Within r2SCAN, CrTlF6 [No. 148] (at the lattice parameters of MoTlF6) (remark: doubtful) is found to have a B0 of 38 GPa.

Ge2Ga2Te5 [No. 164] was studied in r2SCAN, where its calculated bandgap equals 0.00 eV.

MgAg2SiTe3S [No. 1] was studied in PBEsol, where its CBM effective mass equals 0.13 mₑ.

Mn6CAs2 [No. 162] (at 10 GPa) was studied in PBEsol, where its DOS near EF (about ±0.2 eV) equals 1.209 states/eV per atom, its electron spin polarization in an energy window around EF equals 1.05 % and its max. atomic spin moment ms equals 0.115 Bohr magnetons.

Fe3Sn [No. 194] ([1-100] axis strained uniaxially by -0.5%) was studied in AM05, where its DOS near EF (about ±0.2 eV) equals 0.679 states/eV per atom, its electron spin polarization in an energy window around EF equals -11.88 % and its max. atomic spin moment ms equals 2.211 Bohr magnetons. When unstrained Fe3Sn (D0_19, P63/mmc) is measured, the ordered moment is 2.27 μB (for Fe, 77 K).

Ag8InSn2 [No. 12] was studied in HSE06, where its mean atomic volume equals 19.3 Å³ per atom.

Cs2CdTiO4 [No. 82] was studied in LDA, where its CBM effective mass equals 0.57 mₑ.

Within LDA, Al2B3N4As [No. 44] is found to have a DOS near EF (about ±0.2 eV) of 0.103 states/eV per atom.

Within r2SCAN, TiPd austenite is found to have a DOS near EF (about ±0.2 eV) of 1.471 states/eV per atom and a mean Fermi speed of 3.662 10⁵ m/s.

Within N12-SX, C14H24N2NiO15P4 [No. 15] (+2% equibiaxial strain in (001)) is found to have a calculated bandgap of 4.02 eV.

MnS6F2 [No. 12] ((001)-layered antiferromagnetic order) was studied in rev-vdW-DF2, where its max. atomic spin moment ms equals 4.433 Bohr magnetons and its energy referenced to the solution from a ferromagnetic initial guess equals -19.47 meV per Mn atom.

Within DD-r2SCANH, Li2TlAsS4 [No. 121] (+1% equibiaxial strain in (100)) is found to have a calculated bandgap of 2.76 eV.